First-principles data

binary-encounter-Bethe (BEB) theory on G0W0 levels//ωB97X-D3(BJ) run on gaseous WMe5, name: pentamethyltungsten (remark: not checked against measurements) finished: total electron-impact ionization cross section at 8 eV = 0.175 Å², total electron-impact ionization cross section at 10 eV = 0.610 Å², total electron-impact ionization cross section at 12 eV = 1.82 Å², total electron-impact ionization cross section at 15 eV = 4.77 Å², total electron-impact ionization cross section at 20 eV = 10.5 Å², total electron-impact ionization cross section at 30 eV = 18.0 Å²
r²SCAN+rVV10 run on clean (10-10) surface of GaN, surface Ga atom (bonded to H and 3 N; 0.2 Å above the adsorbate-free surface's top heavy atom) beside reacted SiH4 (split into SiH3 (on N) and H (on Ga)), surface concentration Γ = 1.01 nm⁻² (remark: other products may be lower) finished: bond length Ga-H = 1.55 Å, shortest bond length Ga-N = 1.95 Å, longest bond length Ga-N = 2.03 Å
TASK run on SiO2/4H-SiC(1-100) interface with one nearby C atom replaced by Si, at a depth of 2.1 Å in the 4H-SiC from interface 2, site bound to 4 Si (remark: one site in one model; one charge is only metastable; includes a wider rearrangement of the stack; its depth differs with its charge; the same calculation in HSE06 missed its lab check) finished: transition level above valence band of 4H-SiC (+3/+2) = -0.46 eV
ωB97M-V/SMD//B3LYP-D4 with no outer waters run on aqueous conversion of [Y(C6H5O2)(H2O)6]²⁺ (dodecahedral, singlet, ligand bound by 1 phenolic O and 1 phenolic OH, protonated at coordinated phenolic O) to [Y(C6H5O2)(H2O)7]²⁺ (square antiprismatic, singlet, ligand bound by 1 phenolic O, protonated at phenolic O), balanced by liquid water; ligand, in any protonation state: catecholate (remark: not checked against measurements) finished: standard Gibbs energy change at 25 °C = 12.3 kJ/mol
r²SCAN on r²SCAN+rVV10 geometries run on unsupported 6-cation-layer slab model of the rutile (P42/mnm) TiO2 (110) surface, p(2×1), clean surfaces, 1 Zr on Ti sites per 38 Å², dopants one cation layer below the surface (remark: not checked against measurements) finished: solution energy (taking up monoclinic ZrO2 and giving off rutile TiO2) = 0.639 eV per Zr, change on doping in the vacuum-level step (face near the dopants minus far face) = 0.23 eV
r2SCAN run on monoclinic ZrO2, complex of Si at the Zr position and an O vacancy, charge +2, at a 4-fold site of O and a 3-fold site of O, C1 symmetry, local vibrational mode: the 2nd highest of 2 (remark: its lab check passed, but had no case like this; may lie within the host's longitudinal optical band) finished: isotope shift of the harmonic wavenumber (³⁰Si in place of ²⁸Si at the defect's Si) = -8.5 cm-1, isotope shift of the harmonic wavenumber (¹⁸O in place of ¹⁶O at an O 1.67 Å from the defect's Si) = -14.7 cm-1
r²SCAN on HSE06 geometries run on cubic C (#227), substitutional Ag dopant, charge -1, spin 1, about C3v symmetry, nucleus: C with 4 C at 1.50 to 1.57 Å, 2.56 Å from the atom with the most spin, mean of 6 alike finished: net spin on the atom (in its Voronoi cell) = 0.003 electrons
HISS run on defect complex of C_O and H near the interface of amorphous HfO2 on amorphous InGaZnO4, distance from interface 1 into the amorphous InGaZnO4: 6.1 Å (remark: one site in one model; includes a wider rearrangement of the stack; an unsure charge correction; the passivant doesn't stay bonded at the defect; its depth differs with its charge; not checked against measurements) finished: binding energy (positive if bound) relative to a free H atom (Fermi level at the VBM of amorphous InGaZnO4) = 5.86 eV, binding energy (positive if bound) relative to a free H atom (Fermi level at mid-gap of amorphous InGaZnO4) = 4.09 eV, binding energy (positive if bound) relative to a free H atom (Fermi level at the CBM of amorphous InGaZnO4) = 2.31 eV
PBEsol on HSE06 geometries run on GaAs, complex of B at the Ga position and a Ga vacancy, charge 0, spin 3/2, about Cs symmetry, nucleus: As with 3 Ga at 2.45 to 2.46 Å, 4.33 Å from the atom with the most spin (remark: the ground state is unsure; not a gapped ground state in this method) finished: net spin on the atom (in its Voronoi cell) = 0.450 electrons
r²SCAN+rVV10 run on bare NiSi(010), in the setting Pnma, whose b is the shortest axis, surface Ni atom (bonded to 4 Si, and to 2 C of the adsorbate; 0.2 Å above the adsorbate-free surface's top heavy atom) beside reacted Pt(MeCp)Me3 (split into C2H6Pt (on Ni and Si), C6H7 (on Ni and Si) and CH3 (on Si)), coverage 0.89 per nm² (remark: the thin slab distorts; the surface is metastable, as it has a lower form; other products may be lower) finished: shortest bond length Ni-Si = 2.22 Å, longest bond length Ni-Si = 2.35 Å, shortest bond length Ni-C (to the adsorbate) = 2.22 Å, longest bond length Ni-C (to the adsorbate) = 2.33 Å
PBEsol + non-self-consistent spin-orbit coupling on rescaled r²SCAN geometries run on cubic OsSi (#221), freestanding (100) thin film (t = 3.09 nm), 21 atomic layers thick, Si-terminated top and bottom, current in the [011] direction at 300 K (remark: not checked against measurements; functionals differ widely on its moments; run without spin, though it may be magnetic) finished: ballistic conductance per width (Fermi level shifted by -0.2 eV) = 19.0 G₀/nm, ballistic conductance per width (Fermi level shifted by -0.1 eV) = 17.4 G₀/nm, ballistic conductance per width (Fermi level shifted by +0.1 eV) = 15.2 G₀/nm, ballistic conductance per width (Fermi level shifted by +0.2 eV) = 14.3 G₀/nm
HSE06 run on HfSiO4 (I41/amd), Sb on Hf's site, charge 0, spin 1/2, about D2d symmetry, nucleus: Hf with 8 O at 2.11 to 2.27 Å, 3.63 Å from the atom with the most spin, mean of 4 alike (remark: this charge is never the stable one) finished: net spin on the atom (in its Voronoi cell) = -0.001 electrons, net d spin on the atom (in its PAW sphere) = -0.002 electrons
PBEsol ΔSCF on r²SCAN+rVV10 geometries run on bare, unpassivated (001) surface of the C54 polymorph of TiSi2, O atom (bonded to C and Si, and to Ti of the surface) of intact adsorbed SiMe3(OMe), surface concentration Γ = 0.64 nm⁻² (remark: its lab check passed, but had no case like this; the thin slab distorts; the surface is metastable, as it has a lower form; at best metastable, as a reacted form is lower; a bond of the surface opens) finished: core-level O 1s binding energy (from the Fermi level, calibrated to one measured line) = 533.63 eV
r²SCAN ΔSCF on r²SCAN+rVV10 geometries run on α-Al2O3 with a hydroxylated (1-102) facet carrying terminal OH at 4.1 nm⁻² and bridged OH at 4.1 nm⁻², C atom (in C5H7O2; bonded to O and 2 C; one of 2 alike) of reacted acetylacetone (enol) (split into C5H7O2 (on Al) and H (on O)), surface concentration Γ = 0.82 nm⁻² (remark: not checked against measurements; other products may be lower) finished: core-level C 1s binding-energy shift (relative to C bonded to O and 2 C in gaseous Hacac, C-O 1.25 Å, C-C 1.43 to 1.50 Å) = -0.55 eV, initial-state part of the C 1s shift (relative to C bonded to O and 2 C in gaseous Hacac, C-O 1.25 Å, C-C 1.43 to 1.50 Å) = 0.78 eV, final-state (screening) part of the C 1s shift (relative to C bonded to O and 2 C in gaseous Hacac, C-O 1.25 Å, C-C 1.43 to 1.50 Å) = -1.33 eV
r²SCAN+rVV10 run on bare Co(0001) surface, Si atom (bonded to 2 H, and to 3 Co of the surface; one of 2 alike) of intact adsorbed Si2H6, surface concentration Γ = 1.19 nm⁻² (remark: partly dissociated, with a bond stretched by over 18%; at best metastable, as a reacted form is lower) finished: shortest bond length Si-H = 1.48 Å, longest bond length Si-H = 1.70 Å, shortest bond length Si-Co (to the surface) = 2.23 Å, longest bond length Si-Co (to the surface) = 2.27 Å, height above the adsorbate-free surface's top heavy atom = 1.8 Å
HSE06 (partly with r²SCAN force constants) + T-matrix and Boltzmann transport run on rhombohedral ZnInGaO4 (#160), As at the Ga position, ordered approximant, 1×10²⁶ neutral defects/m³ (remark: the same calculation in r2SCAN missed its lab check; the real, disordered material conducts heat much less well) finished: mean phonon-defect scattering rate from the mass change alone (1.5 THz) = 0.0029 ns⁻¹